gaseous MnOF, name: fluorooxomanganese
functional: binary-encounter-Bethe (BEB) theory on G0W0 levels//ωB97X-D3(BJ)
remark: not checked against measurements; spin-contaminated
total ionisation cross section σ_ion for 100 eV electrons: 6.38 Å²
total ionisation cross section σ_ion for 200 eV electrons: 5.82 Å²
total ionisation cross section σ_ion for 500 eV electrons: 3.87 Å²
total ionisation cross section σ_ion for 1000 eV electrons: 2.48 Å²